Calculated properties

orthorhombic cerium nickel palladium arsenide (CeNiPd₄As₃) in Cmcm, #63
functional: r2SCAN
largest atomic moment: 1.15 μB
magnetisation: 0.00 T
size of the spin polarisation at Fermi level: 0.0 %
lead of parallel spins over the best other order: 0.0 meV per magnetic atom